Q: What does DFT (LDA) give for CoPd2Fe (P4/mmm, tetragonal)?
A: The magnetization M is 1.4 Bohr magnetons per atom.